Computed values

Y_Hf at the 180° domain wall on (010) in polar orthorhombic HfO2 (space group Pca2_1), with the tetragonal pattern kept and the polar layers in register, at +1% biaxial strain across the polar axis, charge -1, defect at (0, 0, 0) of the non-polar parent's cell, one defect per 53 Å² of wall
functional: r²SCAN+rVV10
shortest bond length of Y at its most favourable position at the domain wall: 2.16 angstrom
q_Bader(Y) at the most stable domain-wall site: 2.25 e
shortest bond distance around Y in the more stable domain: 2.17 angstrom
net atomic charge of Y from Bader analysis, preferred domain: 2.25 e